Computed values

Q: What does r²SCAN+rVV10 give for perovskite PbTiO3 with 4 Zr for Ti in 8 formula units (one quasi-random cell, stress-free, space group Cc, pseudocubic axes a ≤ b ≤ c) (remark: not checked against measurements; includes local shifts around the defects)?
A: The average a-axis polar displacement of titanium atoms is 0.085 Å, the mean polar displacement Δ_Ti along b is 0.201 Å and the mean polar displacement Δ_Ti along c is 0.201 Å.

Q: What does ωB97M-V/SMD//B3LYP-D4 give for aqueous-phase scission of the tantalum–oxygen bond in TaO(OH)2-OTaO(OH)2 (a molecular model for Ta2O5) by the HF2⁻ ion (microsolvated by 4 extra waters, 1 mol/L etchant, metal binds the entering ligand first) (remark: this method missed its lab check; includes the metal's uptake of water; the metal may hold too few waters; forms with a further bridge, which can be much lower, were left out)?
A: The Gibbs free energy of the fourth transition state (Ta-O bond cleavage) relative to the separated reactants at 25 °C is -101.3 kJ mol⁻¹ and the ΔG(separated reactants → product complex) at 25 °C is -133.0 kJ mol⁻¹.

Task: estimate the rev-vdW-DF2 result for adsorbed NH on the Al/Cu-terminated (001) facet of the η2 phase of CuAl (lattice parameters a > c > b) (remark: this method missed its lab check).
Answer: formation energy ΔE_f with respect to gaseous NH3 and H2 -0.33 eV

Task: estimate the HSE result for Ag on Si's site in alpha-quartz SiO2 (space group P3221) (charge +1, spin 1, about C1 symmetry, nucleus: O with 1 Si at 1.63 Å and 1 Ag at 1.89 Å, 2.88 Å from the atom with the most spin) (remark: a lower, rearranged state exists; may be spin-contaminated).
Answer: isotropic ¹⁷O hyperfine constant A_iso 4.20 MHz, ¹⁷O dipolar hyperfine coupling T (A∥ = a_iso + 2T) 23.7 MHz, ¹⁷O C_Q -9.10 MHz, EFG asymmetry parameter η 0.57, atomic spin population (Voronoi partitioning) -0.255 electrons and PAW-sphere s spin population of the atom -0.003 electrons

Q: What does LAK on r²SCAN geometries give for an H on metal at an O vacancy holding two H (charge 0) in amorphous 4:1:1 indium-gallium-zinc oxide (remark: such values missed their lab check, which had only other elements; a learned potential made the glass; some sites include a lasting rearrangement of the glass)?
A: The ²H nuclear quadrupole coupling constant C_Q (mean absolute value, 14 sites) is 0.053 MHz, the lowest absolute value of C_Q(²H) across 14 sites is 0.017 MHz, the maximum magnitude of the ²H quadrupolar coupling constant C_Q over 14 sites is 0.081 MHz, the standard deviation (1σ) of the magnitude of the ²H quadrupolar coupling constant C_Q over 14 sites is 0.020 MHz, the average absolute quadrupolar coupling constant C_Q of H-2, 7 sites bonded to 2 In is 0.061 MHz and the average absolute quadrupolar coupling constant C_Q of H-2, 3 sites bonded to 3 In is 0.029 MHz.

Task: estimate the G0W0@ωB97X-D3(BJ)//ωB97X-D3(BJ) result for gaseous SiClBr2I (name: dibromochloroiodosilane).
Answer: E_B of occupied level 7 (numbered from the HOMO, degenerate levels grouped) 14.2 eV, E_B of occupied level 8 (numbered from the HOMO, degenerate levels grouped) 14.5 eV and E_B of occupied level 9 (numbered from the HOMO, degenerate levels grouped) 17.4 eV

Q: What does CCSD(T)//ωB97X-D3(BJ) give for the gas-phase dissociative ionization e⁻ + LaEt2(NH2) → LaEt2 + NH2⁺ + 2 e⁻ (remark: not checked against measurements)?
A: The thermochemical reaction threshold ΔE(0 K) is 15.18 eV.

Task: estimate the PBEsol ΔSCF on r²SCAN+rVV10 geometries result for a C atom (in C6H17HfN2O; bonded to 2 H, N and C; 1.1 Å below the adsorbate-free surface's top heavy atom) of the adsorbed product of the step O-Hf(NEtMe)3* + H2O → O-Hf(NEtMe)2(OH)* + HNEtMe (earlier: Hf(NEtMe)4 binds at O-H and loses NEtMe as HNEtMe) on amorphous HfO2 with a surface OH density of 6.7 nm⁻² (areal coverage of 0.84 per square nanometer) (remark: not checked against measurements; one small patch, and a learned potential made the glass; the product may have lower forms).
Answer: C 1s BE shift from C with 2 H, N and C as bonded neighbors in TEMAH vapor -1.25 eV

Task: estimate the r²SCAN+rVV10 on rescaled rev-vdW-DF2 geometries result for Ru in place of one Ti atom 5.1 Å below the Si/Ti-terminated TiSi(210) surface (axes b < c < a) (remark: the same calculation in rev-vdW-DF2 missed its lab check on pure metals).
Answer: E_sub (Ru replacing Ti, solid Ru and Ti as references) 1.42 eV

Task: estimate the PBE0-D3(BJ)//ωB97X-D3(BJ) result for the gas-phase ligand exchange MoH(O)2F + SiH4 → MoH2(O)2 + SiH3F (remark: not checked against measurements).
Answer: ΔH‡(298 K) relative to separated reactants on the singlet surface 56.9 kJ mol⁻¹

Q: What does harmonic transition-state theory on RPBE//rev-vdW-DF2 give for the reaction SiH2I2* → SiH2I* + I* on Si-terminated tetragonal MoSi2(112) precovered with 3.6 (Cp) per nm² (1.65 nm² of surface per periodic cell) (remark: the layer rearranges into a higher form than its reference, and a lower one may exist; the search may have missed a lower arrangement of the layer; the reactant is unbound in this method, so this means little)?
A: The log10 of the forward rate constant in s⁻¹ at 200 °C is -8.7, the log10 of the forward rate constant in s⁻¹ at 300 °C is -5.1 and the log10 of the forward rate constant in s⁻¹ at 400 °C is -2.5.

Task: estimate the LAK on r²SCAN geometries result for an O atom (bonded to 2 In and 1 Ga; 2.87 Å from the defect) at interstitial H (charge -1; as H on metal; nearest metals In at 1.8 Å, In at 2.8 Å, Zn at 2.9 Å, Ga at 3.2 Å and In at 3.2 Å) in amorphous In-Ga-Zn oxide (In:Ga:Zn = 10:1:1) (remark: such values missed their lab check; a learned potential made the glass; usually not the lowest form at this charge; includes a lasting rearrangement of the glass).
Answer: ¹⁷O C_Q 5.32 MHz

Task: estimate the r²SCAN+rVV10//rev-vdW-DF2 result for Rh(EtCp)(cod) adsorbed on Rh(211) precovered with 7.9 O per nm² (1.78 nm² cell, cod: 1,5-cyclooctadiene) (remark: the same calculation in rev-vdW-DF2 missed its lab check on clean surfaces; the slab's lower magnetic state isn't used).
Answer: binding energy to the surface (negative if bound) -1.88 eV

Task: estimate the r²SCAN result for GaAs (F-43m) with Zr on 6.25% of the Ga sites (1.4×10²¹ cm⁻³) (periodic array of neutral dopants, at the undoped r2SCAN lattice, no spin-orbit coupling) (remark: not checked against measurements).
Answer: proportion of the CBM wavefunction residing on Zr 0.3 % and exchange splitting of the conduction band minimum (minority minus majority spin) 0.016 eV

Task: estimate the r²SCAN+rVV10 result for the reaction Ta-N + CH3OH → Ta-OCH3 + H-N of one molecule with one Ta-N bond in Ta3N5 glass (one bond chosen for a low-lying TS, d(Ta–N) = 1.98 Å, ∠Ta–N–Ta = 95° and 159° from this bond, 5 N on the attacked Ta, 3 Ta on the leaving N) (remark: a learned potential made the glass; other bonds change too; the attacked bond doesn't fully break).
Answer: ZPE correction to the barrier measured from the separated reactants (free gas and empty glass) 0.00 eV

Q: What does r²SCAN+rVV10 give for monoclinic P21/c Hf0.5Zr0.5O2 with 6.25% cation-site Mg doping and 3.12% of O sites vacant for charge compensation (ε_xx = ε_yy = -2% referred to the polar phase's (111) plane, this phase's own lowest-energy orientation, one SQS realization, Hf15Zr15Mg2O62) (remark: the monoclinic phase is strongly distorted)?
A: The average QTAIM atomic charge of Mg is 1.77 e, the average QTAIM atomic charge of Hf is 2.72 e, the average QTAIM atomic charge of Zr is 2.68 e and the average QTAIM atomic charge of O is -1.36 e.